First-principles data

| crystal | space group | system | functional | remark | result |
|---|---|---|---|---|---|
| cuprite Cu₂O | - | hydrogen–sodium complex (Hᵢ–Na_Cu), charge +1, C1 symmetry, local vibrational mode: the 3rd highest of 6, a bend or wag of H across its bond to O | r2SCAN meta-GGA | the structure may be metastable in r2SCAN | harmonic wavenumber 750 cm^-1; ω_harm (¹⁶O→¹⁸O, one O at 0.98 Å from defect H) 741 cm^-1 |
| zinc-blende ZnS | F-43m, #216 | migration of the Si_Zn–V_Zn pair, path: the lowest for long-range travel, charge 0 | HSE06 hybrid DFT | not checked against measurements | lowest eigenvalue of the saddle-point elastic dipole tensor relative to the orientation-averaged ground state (positive for lattice expansion) -8.3 eV; second-largest eigenvalue of the migration dipole tensor P_sad − ⟨Pgs⟩, ground state averaged over its orientations, positive sign for dilation -5.9 eV; max. principal value of the migration dipole tensor, transition state minus orientational average of the ground state (> 0 for expansion) 1.4 eV |
| AlN | - | zinc–beryllium complex (Zn_Al–Be_Al), charge -1, spin 1/2, about Cs symmetry, nucleus: N with 1 Be at 1.84 Å and 3 Al at 1.87 Å, 2.78 Å from the atom with the most spin | r2SCAN on HSE06 geometries | - | ¹⁴N nuclear quadrupole coupling constant 0.80 MHz; net unpaired spin inside the atomic Voronoi polyhedron 0.098 electrons |
| Co | P6₃/mmc, #194 | step edge parallel to [-12-10] between (10-10) terraces, monolayer-high step on the unreconstructed (30-31) vicinal surface, 11.9 Å wide terraces with closely spaced top two planes, PBEsol minimum-energy edge termination with 8-fold coordinated Co as its least coordinated atom | LDA on rescaled PBEsol geometries | such dipoles came out smaller than the few measured ones | dipole moment per step-edge period μ_step (positive for a work function decrease) -0.027 D |
| clean TiC(100) | - | ordered monolayer of the amine C12H27N (R-NH2 → RNH2*, R = dodecyl), molecules packed at 5.36 per nm², 1 to a cell | rev-vdW-DF2 | this kind of calculation missed its lab check; such changes were mostly too negative | Φ_coated − Φ_uncoated -2.58 eV |
| the reaction Rh(MeCp)(chd)(g) + 33/4 CH3OH(g) → Rh(s) + 33/4 CO(g) + 12 CH4(g) | - | chd: 1,3-cyclohexadiene | ωB97M(2) with measured sublimation enthalpies | the same calculation in ωB97M-V missed its lab check | enthalpy change of the reaction at 298 K -3.54 eV |
| gas-phase addition Mo((CH3)3CN)2Cl2 + SiH2Cl2 → Mo(SiH2ClNC(CH3)3)((CH3)3CN)Cl3 | - | - | transition-state theory with Eckart tunneling on PW6B95-D3(BJ)//ωB97X-D3(BJ) | not checked against measurements; part of the path wasn't followed, so the barrier may be higher; may be far slower at low pressure | base-10 logarithm of the limiting high-pressure rate constant k∞ in cm³ molecule⁻¹ s⁻¹ at 100 °C -24.6; base-10 logarithm of the limiting high-pressure rate constant k∞ in cm³ molecule⁻¹ s⁻¹ at 200 °C -22.9; base-10 logarithm of the limiting high-pressure rate constant k∞ in cm³ molecule⁻¹ s⁻¹ at 300 °C -21.8; base-10 logarithm of the limiting high-pressure rate constant k∞ in cm³ molecule⁻¹ s⁻¹ at 400 °C -20.9 |
| bare CoSi2(111), ending in a Si-Co-Si trilayer | - | ordered monolayer of the carboxylic acid C5H10O2 (R-COOH → RCOO* + ½ H2, R = butyl), molecules packed at 4.1 per nm², 2 to a cell | optB88-vdW on rev-vdW-DF2 geometries | not checked against measurements | monolayer formation energy per molecule from the uncoated substrate and the vapor (negative values favorable) -1.64 eV |
| As at the Σ7 (21-30)[0001] symmetric tilt grain boundary in hcp Ru | - | substituting for Ru 1.1 Å from the boundary plane, one solute atom per 0.61 nm² | r2SCAN meta-GGA | this method missed its lab check | solute segregation energy, referenced to a substitutional site in bulk Ru (negative values favour segregation) -0.99 eV |
| monoclinic P21/c ZrO₂ with 6.25% cation-site Ga doping and 1.56% of O sites vacant for charge compensation | - | epitaxially strained to the (111) plane of the polar phase at +2% biaxial strain, in its own lowest-energy orientation, single Zr₃₀Ga₂O₆₃ SQS | DFT (PBEsol) | not checked against measurements | energy difference from the polar Pca2_1 film, E − E_film(Pca2_1) -1.3 meV per formula unit |
| a 5-atom Re cluster on monolayer 1T-PtSe2 | - | unreacted with the surface | rev-vdW-DF2 | the same calculation in r2SCAN+rVV10 missed its lab check; rests on an intact structure that is metastable against reacting with the surface; the flat form isn't level | energy of the non-flat (heaped or upright) geometry referenced to the flat-lying geometry -1.73 eV |
| GaAs | - | vacancy–sulfur complex (V_As–S_As), total magnetic moment 0 μB for q = 0 and 1 μB for q = -1 | r2SCAN meta-GGA | the same atoms are lower as another defect; it has rearranged away from the named sites; one vibration describes it poorly; such barriers missed their lab check, and real ones can be far lower | height of the crossing point above the initial-state minimum in the configuration coordinate diagram, electron capture at q = 0 0.11 eV |
| Si | - | antimony–platinum complex (Sb_Si–Pt_Si), lowest formation energy configuration for each q | HSE06 hybrid DFT | the spin is unsure | (+1/0) charge transition level above the VBM at -1.5% hydrostatic volume change 0.582 eV; (+1/0) charge transition level above the VBM at +1.5% hydrostatic volume change 0.573 eV; charge transition level ε(+1/0) relative to the VBM at -2% biaxial strain in the (001) plane, most favorable defect orientation 0.476 eV; charge transition level ε(+1/0) relative to the VBM at +2% biaxial strain in the (001) plane, most favorable defect orientation 0.315 eV; CTL (+1/0) from the valence band edge at -1% strain, [110] uniaxial loading, most favourable orientation 0.475 eV; CTL (+1/0) from the valence band edge at +1% strain, [110] uniaxial loading, most favourable orientation 0.553 eV |
| the aqueous oxidation of the Ge-H bond of GeH2(GeH3)-H (a cluster model of germanium) by H2O2 with NH3 | - | 3 further explicit waters, etchant at 1 mol/L, its parts already together, one-step oxidation | ωB97M-V/SMD//B3LYP-D4 | this method missed its lab check; B3LYP-D4 and ωB97M-V disagree, so the saddle may be misplaced; probably too high, as this functional overestimates saddles with a long O-O bond; ωB97M-V's barriers for Ge and SiGe are far above those from measured etch rates | maximum Gibbs energy rise from the reactants or any minimum to a later transition state at 25 °C 160.1 kJ/mol; log10 of the pseudo-first-order Eyring rate constant per bond in s⁻¹ at 25 °C and 1 mol/L preassociated etchant -15.3 |
| α-PbO2-type TiO2 with 1 B for Ti and 1 F for O in 16 formula units | - | lowest arrangement found, stress-free | DFT (PBEsol) | the same calculation in r2SCAN+rVV10 missed its lab check; the rutile cell can't hold a distortion that may lower it; these methods wrongly put other TiO2 phases below rutile; the α-PbO2-type cell's phonons weren't tested | energy difference ΔE relative to the rutile structure 2.4 meV per formula unit |
| La₂O₃(0001) (hexagonal), starting from the bare surface, with 3.3 O per square nanometre exchanged for 2 Br apiece | - | removal of one surface atom as LaBr3(g), A = 1.20 nm² per surface cell | HSE06//r2SCAN+rVV10 | not checked against measurements; a rebuilt layer, which a real surface needn't reach; an upper bound | removal energy at the easiest site found, with any ligands taken from the surface 4.89 eV |
| near-interfacial V_Si center in a SiO₂-on-Si(111) stack | - | 1.5 Å into the Si from interface 2, Si coordination 4 | HSE06 hybrid DFT | one site in one model; the defect moves or rebonds away from this site; includes a wider rearrangement of the stack; the carrier is trapped on other atoms nearby; this method missed its lab check | U_eff = E(q+1) + E(q−1) − 2E(q) at q = 0 1.14 eV |
| regular O atom (as a self-trapping site) near the interface of SiO2 on the polar faces of 4H-SiC | - | 0.9 Å into the amorphous SiO2 from interface 1, the Si face, (0001), of 4H-SiC against SiO2, at a site bonded to 2 Si, Fermi level at the VBM of 4H-SiC | HSE06 hybrid DFT | one site in one model; not checked against measurements | E_f(q = 0) relative to the neutral as-built site 0.00 eV |
| aqueous cleavage of the Si-O bond of SiF3-OAl(OH)3⁻ (a cluster model of a silicate of Al) by water | - | alternative associative route rather than the lowest found, in neat water with 3 additional explicit waters | LC-ωPBE-D3(BJ)/SMD//B3LYP-D4 | this method missed its lab check; the metal has fewer neighbors than in many solids, so may react far more easily than its film; the metal may hold too few waters; forms with a further bridge, which can be much lower, were left out | maximum Gibbs energy rise from the reactants or any minimum to a later transition state at 25 °C 55.6 kJ/mol |
| bare TiN(100) | - | ordered monolayer of the phosphonic acid C18H39O3P (R-PO(OH)2 → RPO3H* + ½ H2, R = octadecyl) | optB88-vdW on rev-vdW-DF2 geometries | not checked against measurements; a small difference, which magnifies errors | differential reaction energy per molecule from 3.20 to 3.74 molecules/nm² (negative = favorable) -5.5 eV; differential reaction energy per molecule from 3.74 to 4.48 molecules/nm² (negative = favorable) -6.0 eV |
| adsorbate-free Pt(111) | - | O atom (in C3NiO3; bonded to C; O-C 1.13 Å) of the adsorbed product of the step Ni(CO)4 → Ni(CO)3* + CO*, coverage 0.94 × 10¹⁴ cm⁻² | PBEsol ΔSCF on r2SCAN+rVV10 geometries | not checked against measurements; the program warned about the relaxation's electronic state; the product may have lower forms; a charge-transfer final state, so the main line may lie higher | O 1s binding energy shift relative to O bonded to C in gas-phase Ni(CO)₄ (work function of the adsorbate-free surface added) -1.78 eV |
| amorphous indium-zinc oxide (5:1 In:Zn) | - | O atom (bonded to 4 In; 3.04 Å from the defect) at an O vacancy (charge 0; the missing O was bonded to 3 In; nearest metals In at 1.6 Å, In at 1.9 Å, In at 2.1 Å, In at 3.6 Å and In at 3.6 Å) | r2SCAN meta-GGA | not checked against measurements; a learned potential made the glass; with the core hole its sign may differ | initial-state O 1s binding energy relative to the average for oxygen in the defect-free film 0.19 eV; ΔEB(O 1s, initial state) with respect to the same site in the defect-free cell 0.05 eV |
| (0001)-oriented wurtzite-phase ZnO, surface-hydroxylated to 5.6 bridging OH groups/nm² | - | C atom (bonded to 3 H and N; C-N 1.45 Å; one of 4 alike) of intact adsorbed Hf(NMe2)4, coverage 0.92 × 10¹⁴ cm⁻² | HSE06 ΔSCF on r2SCAN+rVV10 geometries | not checked against measurements; the slab has an unscreened polarization field; a bond of the surface opens | core-level C 1s binding-energy shift relative to C bonded to 3 H and N in gaseous Hf(NMe2)4, a mean over 8 such atoms -2.70 eV |
| β-Si₃N₄(0001) with 6.0 F per nm² alongside 6.0 NH per nm² | - | recoil ejection of SiF from the surface, kick 50° from the outward normal at a random open azimuth to the group SiF as a whole, which has 3 Si-N bonds to the surface and whose Si lies 1.28 Å below the highest atom, 1.50 nm² cell at 0 K | r2SCAN molecular dynamics | not checked against measurements; it probably has to squeeze past another atom; a weaker kick sends it skimming sideways, and might free it in the end; the threshold for a recoil of one of its atoms alone could be quite different | Eth for recoil ejection 26.8 eV; Eth(recoil)/E_removal(frozen atoms) 2.03 |
| molecular O₂ at an interstitial site in a-In-Zn-O (In:Zn atomic ratio 1:1) | - | at a site beside a void where it rests at charge 0 as a triplet O2 molecule, with O bonded to no metal, and O bonded to In at 2.41 Å, In at 2.62 Å | HSE06 hybrid DFT | a learned potential made the glass; not checked against measurements, and a related check on crystals missed; one site in one model | charge-state transition level (0/-2) under the CBM 0.40 eV; charge-state transition level (0/-1) under the CBM 0.84 eV; charge-state transition level (-1/-2) under the CBM -0.05 eV |
| amorphous InGaZnO_x (In/Ga/Zn molar ratio 3/1/2) | - | In atom (with a share of the trapped electrons; neighbours O at 2.12, 2.22 and 2.26 Å; nearest metal Zn at 3.05 Å; 1.47 Å from the defect) at an O vacancy with one H 2.8 Å away (charge -1; as H on metal; the missing O was bonded to 2 In, 1 Ga and 1 Zn; the metals nearest to the vacant site are In at 1.5 Å, In at 2.1 Å, Zn at 2.2 Å, Ga at 2.2 Å and Ga at 3.4 Å) | HSE06 ΔSCF on r2SCAN geometries | not checked against measurements; a learned potential made the glass; metals trap two of the electrons, and in HSE06 such forms are almost never as stable as charge +1; without the cell's charged background, about 0.2 eV higher per unit of positive charge | In 3d core-level binding energy shift relative to the In average in the defect-free film -0.17 eV |
| Ti₅Si₃ | P6₃/mcm, #193 | vacancy-mediated migration of cadmium, substitutional on the Ti site, paired with a Ti vacancy, chemical potentials limited by the elemental phases or spontaneous vacancy formation, competing compounds neglected | RPBE on r2SCAN geometries | the same calculation in r2SCAN missed its lab check; an upper bound; diffusion in real samples may be far faster | Ea for diffusion, equilibrium cv, Ti-rich 4.97 eV; Ea for diffusion, equilibrium cv, Si-rich 3.77 eV |
| NiAl | Pm-3m, #221 | atomic chlorine adsorbed on the (110) surface, unreconstructed (5 4 -1), [1-11]-oriented steps, w = 10.5 Å, step-site Cl at 1 per 9.9 Å of step, coordination 1 Al(edge) + 1 Ni(edge) | RPBE on rescaled PBEsol geometries | not checked against measurements | E − E_terrace,min, lowest of 2 distinct values -0.73 eV; energy relative to the best terrace site, higher of 2 distinct values -0.60 eV |
| amorphous InGaZnO_x (In/Ga/Zn molar ratio 2/1/3) | - | In atom (bonded to 6 O; 3.19 Å from the defect) at interstitial H (charge +1; as a hydroxyl; nearest metals Zn at 2.5 Å, Zn at 2.5 Å, Zn at 2.6 Å, In at 2.7 Å and In at 3.2 Å) | r2SCAN meta-GGA | not checked against measurements; a learned potential made the glass; includes a lasting rearrangement of the glass; without the cell's charged background, about 0.2 eV higher per unit of positive charge; with the core hole its sign may differ | initial-state In 1s binding energy relative to the average for indium in the defect-free film 0.31 eV; ΔEB(In 1s, initial state) with respect to the same site in the defect-free cell 0.23 eV |
| aqueous conversion of [Cr(C2H8N2)(OH)(H2O)3]²⁺ (octahedral, quartet, ligand bound by 2 amine N) to [Cr(C2H9N2)(OH)2(H2O)3]²⁺ (octahedral, quartet, ligand bound by 1 amine N, protonated at amine N) | - | balanced by liquid water; ligand, in any protonation state: ethylenediamine | PBE0-D3(BJ)/SMD//B3LYP-D4 with no outer waters | not checked against measurements | standard ΔG at 25 °C 27.7 kJ/mol |
| free-standing HfO₂ slab (parent phase: tetragonal P42/nmc, orientation: (101), cation layers: 5) | - | hkl for a 3.6 × 3.6 × 5.2 Å cell, surface substitution of 1 × (2 N for 3 O) per 45 Å² cell per side | one-shot HSE06 on r2SCAN+rVV10 orbitals and geometries | not checked against measurements; the bare film is only metastable; it may have no barrier to the lower form; only metastable | substitution energy relative to the bare film per 3 O replaced with 2 N, with NH₃ as reactant and H₂O as product (negative if favourable) 4.588 eV; ΔIP vs. bare film (bulk VBM reference, mean of both surfaces) -0.49 eV |
| amorphous indium-gallium oxide (1:2 In:Ga) | - | O atom (bonded to 3 Ga; 2.41 Å from the defect) at an O vacancy holding two H (charge 0; as two H on metals; the missing O was bonded to 3 Ga; nearest metals Ga at 1.9 Å, Ga at 2.3 Å, Ga at 2.4 Å, Ga at 2.9 Å and Ga at 3.0 Å) | HSE06 on r2SCAN geometries | such values missed their lab check; a learned potential made the glass | ¹⁷O quadrupole coupling C_Q (eQV_zz/h) 6.03 MHz |